Computed values

the Ge–Sb pair (neutral atoms, isolated) (lowest electronic state found, classical scattering by the repulsive part of the potential, by centre-of-mass energy) was studied in scalar-relativistic ωB97M-V (remark: not checked against measurements), where its momentum-transfer cross section (at 100 eV) equals 4.61 Å², its momentum-transfer cross section (at 300 eV) equals 2.95 Å², its momentum-transfer cross section (at 1000 eV) equals 1.66 Å² and its momentum-transfer cross section (at 3000 eV) equals 0.867 Å².
Within scalar-relativistic LDA, the Sc–Ag pair (neutral atoms, isolated) (lowest electronic state found, classical scattering by the repulsive part of the potential, by centre-of-mass energy) (remark: not checked against measurements) is found to have a momentum-transfer cross section (at 100 eV) of 3.98 Å², a momentum-transfer cross section (at 300 eV) of 2.47 Å², a momentum-transfer cross section (at 1000 eV) of 1.36 Å² and a momentum-transfer cross section (at 3000 eV) of 0.694 Å².
Within scalar-relativistic Hartree-Fock, the Kr–W pair (neutral atoms, isolated) (lowest electronic state found, classical scattering by the repulsive part of the potential, by centre-of-mass energy) (remark: not checked against measurements) is found to have a momentum-transfer cross section (at 100 eV) of 5.25 Å², a momentum-transfer cross section (at 300 eV) of 3.27 Å², a momentum-transfer cross section (at 1000 eV) of 1.80 Å² and a momentum-transfer cross section (at 3000 eV) of 0.997 Å².
an isolated pair of neutral Sc and La atoms (lowest electronic state found, classical scattering by the repulsive part of the potential, by centre-of-mass energy) was studied in scalar-relativistic MP2 (remark: not checked against measurements; less sure, as one determinant describes the pair poorly), where its momentum-transfer cross section (at 100 eV) equals 4.72 Å², its momentum-transfer cross section (at 300 eV) equals 2.87 Å², its momentum-transfer cross section (at 1000 eV) equals 1.47 Å² and its momentum-transfer cross section (at 3000 eV) equals 0.755 Å².
the Hg–Pb pair (neutral atoms, isolated) (lowest electronic state found, classical scattering by the repulsive part of the potential, by centre-of-mass energy) was studied in scalar-relativistic LDA (remark: not checked against measurements), where its momentum-transfer cross section (at 100 eV) equals 6.25 Å², its momentum-transfer cross section (at 300 eV) equals 4.19 Å², its momentum-transfer cross section (at 1000 eV) equals 2.47 Å² and its momentum-transfer cross section (at 3000 eV) equals 1.42 Å².
Within scalar-relativistic LDA, an isolated pair of neutral Al and Bi atoms (lowest electronic state found, classical scattering by the repulsive part of the potential, by centre-of-mass energy) (remark: not checked against measurements) is found to have a momentum-transfer cross section (at 100 eV) of 4.17 Å², a momentum-transfer cross section (at 300 eV) of 2.57 Å², a momentum-transfer cross section (at 1000 eV) of 1.35 Å² and a momentum-transfer cross section (at 3000 eV) of 0.674 Å².
Within scalar-relativistic PBE0, an isolated pair of neutral Ba and Hg atoms (lowest electronic state found, classical scattering by the repulsive part of the potential, by centre-of-mass energy) (remark: not checked against measurements) is found to have a momentum-transfer cross section (at 100 eV) of 6.07 Å², a momentum-transfer cross section (at 300 eV) of 3.96 Å², a momentum-transfer cross section (at 1000 eV) of 2.33 Å² and a momentum-transfer cross section (at 3000 eV) of 1.30 Å².
Within scalar-relativistic ωB97M-V, the Na–Sb pair (neutral atoms, isolated) (lowest electronic state found, classical scattering by the repulsive part of the potential, by centre-of-mass energy) (remark: not checked against measurements) is found to have a momentum-transfer cross section (at 100 eV) of 3.63 Å², a momentum-transfer cross section (at 300 eV) of 2.20 Å², a momentum-transfer cross section (at 1000 eV) of 1.08 Å² and a momentum-transfer cross section (at 3000 eV) of 0.508 Å².
Within scalar-relativistic PBE0, the Ge–Tc pair (neutral atoms, isolated) (lowest electronic state found, classical scattering by the repulsive part of the potential, by centre-of-mass energy) (remark: not checked against measurements) is found to have a momentum-transfer cross section (at 100 eV) of 4.34 Å², a momentum-transfer cross section (at 300 eV) of 2.72 Å², a momentum-transfer cross section (at 1000 eV) of 1.47 Å² and a momentum-transfer cross section (at 3000 eV) of 0.797 Å².
the isolated neutral Mg–Mg diatomic system (lowest electronic state found, classical scattering by the repulsive part of the potential, by centre-of-mass energy) was studied in scalar-relativistic PBE0 (remark: not checked against measurements), where its momentum-transfer cross section (at 100 eV) equals 2.39 Å², its momentum-transfer cross section (at 300 eV) equals 1.33 Å², its momentum-transfer cross section (at 1000 eV) equals 0.533 Å² and its momentum-transfer cross section (at 3000 eV) equals 0.212 Å².
Within scalar-relativistic r²SCAN, the P–Ga pair (neutral atoms, isolated) (lowest electronic state found, classical scattering by the repulsive part of the potential, by centre-of-mass energy) (remark: not checked against measurements) is found to have a momentum-transfer cross section (at 100 eV) of 3.09 Å², a momentum-transfer cross section (at 300 eV) of 1.82 Å², a momentum-transfer cross section (at 1000 eV) of 0.951 Å² and a momentum-transfer cross section (at 3000 eV) of 0.445 Å².
Within scalar-relativistic CCSD(T), the S–Co pair (neutral atoms, isolated) (lowest electronic state found, classical scattering by the repulsive part of the potential, by centre-of-mass energy) (remark: not checked against measurements) is found to have a momentum-transfer cross section (at 100 eV) of 2.86 Å², a momentum-transfer cross section (at 300 eV) of 1.76 Å² and a momentum-transfer cross section (at 1000 eV) of 0.910 Å².
the As–Cs pair (neutral atoms, isolated) (lowest electronic state found, classical scattering by the repulsive part of the potential, by centre-of-mass energy) was studied in scalar-relativistic LDA (remark: not checked against measurements), where its momentum-transfer cross section (at 100 eV) equals 5.20 Å², its momentum-transfer cross section (at 300 eV) equals 3.19 Å², its momentum-transfer cross section (at 1000 eV) equals 1.75 Å² and its momentum-transfer cross section (at 3000 eV) equals 0.914 Å².
Within scalar-relativistic PBE0, the Ti–Te pair (neutral atoms, isolated) (lowest electronic state found, classical scattering by the repulsive part of the potential, by centre-of-mass energy) (remark: not checked against measurements) is found to have a momentum-transfer cross section (at 100 eV) of 4.75 Å², a momentum-transfer cross section (at 300 eV) of 2.88 Å², a momentum-transfer cross section (at 1000 eV) of 1.46 Å² and a momentum-transfer cross section (at 3000 eV) of 0.749 Å².
the Co–Ir pair (neutral atoms, isolated) (lowest electronic state found, classical scattering by the repulsive part of the potential, by centre-of-mass energy) was studied in scalar-relativistic CCSD(T) (remark: not checked against measurements; less sure, as one determinant describes the pair poorly), where its momentum-transfer cross section (at 100 eV) equals 4.07 Å².
the Na–V pair (neutral atoms, isolated) (lowest electronic state found, classical scattering by the repulsive part of the potential, by centre-of-mass energy) was studied in scalar-relativistic ωB97M-V (remark: not checked against measurements), where its momentum-transfer cross section (at 100 eV) equals 2.85 Å², its momentum-transfer cross section (at 300 eV) equals 1.49 Å², its momentum-transfer cross section (at 1000 eV) equals 0.690 Å² and its momentum-transfer cross section (at 3000 eV) equals 0.306 Å².
Within scalar-relativistic r²SCAN, the Fe–La pair (neutral atoms, isolated) (lowest electronic state found, classical scattering by the repulsive part of the potential, by centre-of-mass energy) (remark: not checked against measurements) is found to have a momentum-transfer cross section (at 100 eV) of 3.94 Å², a momentum-transfer cross section (at 300 eV) of 2.63 Å², a momentum-transfer cross section (at 1000 eV) of 1.51 Å² and a momentum-transfer cross section (at 3000 eV) of 0.804 Å².
Within scalar-relativistic ωB97M-V, the In–Bi pair (neutral atoms, isolated) (lowest electronic state found, classical scattering by the repulsive part of the potential, by centre-of-mass energy) (remark: not checked against measurements) is found to have a momentum-transfer cross section (at 100 eV) of 5.89 Å², a momentum-transfer cross section (at 300 eV) of 3.93 Å², a momentum-transfer cross section (at 1000 eV) of 2.30 Å² and a momentum-transfer cross section (at 3000 eV) of 1.28 Å².
Within scalar-relativistic Hartree-Fock, the Ne–Na pair (neutral atoms, isolated) (lowest electronic state found, classical scattering by the repulsive part of the potential, by centre-of-mass energy) (remark: not checked against measurements) is found to have a momentum-transfer cross section (at 100 eV) of 2.29 Å², a momentum-transfer cross section (at 300 eV) of 1.06 Å², a momentum-transfer cross section (at 1000 eV) of 0.438 Å² and a momentum-transfer cross section (at 3000 eV) of 0.172 Å².
Within scalar-relativistic PBE0, the Ni–Te pair (neutral atoms, isolated) (lowest electronic state found, classical scattering by the repulsive part of the potential, by centre-of-mass energy) (remark: not checked against measurements) is found to have a momentum-transfer cross section (at 100 eV) of 4.31 Å², a momentum-transfer cross section (at 300 eV) of 2.79 Å², a momentum-transfer cross section (at 1000 eV) of 1.53 Å² and a momentum-transfer cross section (at 3000 eV) of 0.810 Å².
Within scalar-relativistic r²SCAN, the Si–As pair (neutral atoms, isolated) (lowest electronic state found, classical scattering by the repulsive part of the potential, by centre-of-mass energy) (remark: not checked against measurements) is found to have a momentum-transfer cross section (at 100 eV) of 3.29 Å², a momentum-transfer cross section (at 300 eV) of 1.89 Å², a momentum-transfer cross section (at 1000 eV) of 0.965 Å² and a momentum-transfer cross section (at 3000 eV) of 0.447 Å².
the Ca–Tl pair (neutral atoms, isolated) (lowest electronic state found, classical scattering by the repulsive part of the potential, by centre-of-mass energy) was studied in scalar-relativistic Hartree-Fock (remark: not checked against measurements), where its momentum-transfer cross section (at 100 eV) equals 5.00 Å², its momentum-transfer cross section (at 300 eV) equals 2.98 Å², its momentum-transfer cross section (at 1000 eV) equals 1.60 Å² and its momentum-transfer cross section (at 3000 eV) equals 0.834 Å².
an isolated pair of neutral Zn and Ag atoms (lowest electronic state found, classical scattering by the repulsive part of the potential, by centre-of-mass energy) was studied in scalar-relativistic MP2 (remark: not checked against measurements), where its momentum-transfer cross section (at 100 eV) equals 4.36 Å².
Within scalar-relativistic CCSD(T), the Kr–Ru pair (neutral atoms, isolated) (lowest electronic state found, classical scattering by the repulsive part of the potential, by centre-of-mass energy) (remark: not checked against measurements; less sure, as one determinant describes the pair poorly) is found to have a momentum-transfer cross section (at 100 eV) of 4.69 Å², a momentum-transfer cross section (at 300 eV) of 3.01 Å², a momentum-transfer cross section (at 1000 eV) of 1.65 Å² and a momentum-transfer cross section (at 3000 eV) of 0.858 Å².